Computed values

Formula & Space group & Case & Functional & Remark & Result & lab value \\
\hline
Eu1 Si2 & P6/mmm, hexagonal & - & PBEsol+U & not the ground state; doubtful: differences from other cells or methods may come from unequal k-meshes, smearings or other settings & softest optical mode frequency at q = 0 (negative if unstable) 27.74 1/cm & - \\
tetragonal HfO$_{2}$ & - & (001)-plane biaxial strain: -2.4% & GGA-PBEsol & - & softest optical mode frequency at q = 0 (negative if unstable) 115.4 1/cm; directionally averaged lattice thermal conductivity κ$_{L}$ at 300 K 7.718 W/m-K; κ$_{lat}$ ⊥ c at 300 K 8.722 W/m-K; κ$_{L}$ along the c axis at 300 K 5.711 W/m-K; average κ$_{L}$ at 300 K (isotopically pure) 7.731 W/m-K & unstrained HfO2 (monoclinic, P21/c): thermal conductivity = 1.14 W/(m K); unstrained HfO2 (phase not stated): thermal conductivity = 1.14 W/(m K) (298 to 698 K) \\